Calculations on Li2MnCl4 [Cmmm, #65] with DFT (r2SCAN) yield a magnetic moment per atom of 0.71 μB per atom.
Calculations on PuGa2 [P6/mmm, #191] with PBEsol+SOC yield a magnetic moment per atom of 1.66 μB per atom.
With DFT (PBEsol), we obtain for ordered Ba0.5Sr0.5Ni3 [R-3m, #166] ((2+2) SL) (remark: doubtful) a magnetic moment per atom of 0.02 μB per atom.
Calculations on HfZrFe7 [C2/m, #12] ((2+2) SL) with DFT (PBEsol) yield a magnetic moment per atom of 1.45 μB per atom.
With r2SCAN+SOC, we obtain for LiSmTe2 [R-3m] a magnetic moment per atom of 1.30 μB per atom.
Calculations on Fe4RbKSe4 [P4/mmm, #123] ((1+1) SL) with SOGGA yield a magnetic moment per atom of 1.16 μB per atom.
Calculations on SrIrO3 [Cmcm, #63] with DFT (PBEsol) yield a magnetic moment per atom of 0.02 μB per atom.
Calculations on SrEuCa2Mg2P2As2 [Cm, #8] ((1+1) SL) with mBEEF yield a magnetic moment per atom of 0.70 μB per atom.